| compound | case | theory | remark | result |
|---|---|---|---|---|
| amorphous InGaZnO4 (cooled at 3 K/ps) | nearest metal to an H on metal at an O vacancy holding two H (charge 0) | r2SCAN meta-GGA | such values missed their lab check; a learned potential made the glass; some sites include a lasting rearrangement of the glass | average magnitude of C_Q(⁷¹Ga) over 5 such Ga sites 20.5 MHz; min abs(C_Q) of ⁷¹Ga for 5 sites with Ga as that atom 12.2 MHz; largest absolute ⁷¹Ga NQCC (C_Q) across 5 sites where that atom is Ga 32.6 MHz; standard deviation (1σ) of the magnitude of the ⁷¹Ga quadrupolar coupling constant C_Q over 5 sites where that atom is Ga 8.3 MHz |
| amorphous InGaZnO_x (In/Ga/Zn molar ratio 1/3/2) | metal atom (of those within 4 Å) whose 1s level changes most at interstitial H (charge +1) | r2SCAN meta-GGA | such values missed their lab check; a learned potential made the glass | largest absolute ⁷¹Ga NQCC (C_Q) across 8 sites where that atom is Ga 35.4 MHz; standard deviation (1σ) of the magnitude of the ⁷¹Ga quadrupolar coupling constant C_Q over 8 sites where that atom is Ga 9.6 MHz |
| amorphous oxide of In and Ga in the atomic ratio 1:5 | metal with a share of the trapped electrons at interstitial H (charge -1; with two electrons trapped on metals) | HSE06 on r²SCAN geometries | such values missed their lab check; a learned potential made the glass; some sites include a lasting rearrangement of the glass; most sites are probably less stable than at charge +1 | average magnitude of C_Q(⁷¹Ga) over 5 such Ga sites 25.4 MHz; min abs(C_Q) of ⁷¹Ga for 5 sites with Ga as that atom 19.5 MHz; largest absolute ⁷¹Ga NQCC (C_Q) across 5 sites where that atom is Ga 34.1 MHz; standard deviation (1σ) of the magnitude of the ⁷¹Ga quadrupolar coupling constant C_Q over 5 sites where that atom is Ga 5.4 MHz |
| amorphous In-Ga-Zn oxide (In:Ga:Zn = 3:2:1) | metal atom (of those within 4 Å) whose 1s level changes most at interstitial H (charge +1) | HSE06 on r²SCAN geometries | such values missed their lab check; a learned potential made the glass | average magnitude of C_Q(⁷¹Ga) over 4 such Ga sites 20.0 MHz; min abs(C_Q) of ⁷¹Ga for 4 sites with Ga as that atom 14.6 MHz; largest absolute ⁷¹Ga NQCC (C_Q) across 4 sites where that atom is Ga 30.1 MHz; standard deviation (1σ) of the magnitude of the ⁷¹Ga quadrupolar coupling constant C_Q over 4 sites where that atom is Ga 7.0 MHz |
| amorphous InGaZnO_x (In/Ga/Zn molar ratio 5/1/3) | metal with a share of the trapped electrons at an O vacancy (charge 0) | HSE06 on r²SCAN geometries | such values missed their lab check; a learned potential made the glass | average magnitude of C_Q(⁷¹Ga) over 4 such Ga sites 18.7 MHz; min abs(C_Q) of ⁷¹Ga for 4 sites with Ga as that atom 13.3 MHz; largest absolute ⁷¹Ga NQCC (C_Q) across 4 sites where that atom is Ga 28.0 MHz; standard deviation (1σ) of the magnitude of the ⁷¹Ga quadrupolar coupling constant C_Q over 4 sites where that atom is Ga 6.6 MHz |
| amorphous InGaZnO_x (In/Ga/Zn molar ratio 4/2/3) | nearest metal to an H on metal at an O vacancy holding one H (charge +1) | HSE06 on r²SCAN geometries | such values missed their lab check; a learned potential made the glass; some sites include a lasting rearrangement of the glass | largest absolute ⁷¹Ga NQCC (C_Q) across 7 sites where that atom is Ga 28.0 MHz; standard deviation (1σ) of the magnitude of the ⁷¹Ga quadrupolar coupling constant C_Q over 7 sites where that atom is Ga 6.4 MHz |
| amorphous InGaZnO_x (In/Ga/Zn molar ratio 2/3/1) | metal with a share of the trapped electrons at an O vacancy (charge 0) | HSE06 on r²SCAN geometries | such values missed their lab check; a learned potential made the glass | average magnitude of C_Q(⁷¹Ga) over 7 such Ga sites 20.5 MHz; min abs(C_Q) of ⁷¹Ga for 7 sites with Ga as that atom 5.4 MHz; largest absolute ⁷¹Ga NQCC (C_Q) across 7 sites where that atom is Ga 41.4 MHz; standard deviation (1σ) of the magnitude of the ⁷¹Ga quadrupolar coupling constant C_Q over 7 sites where that atom is Ga 11.7 MHz |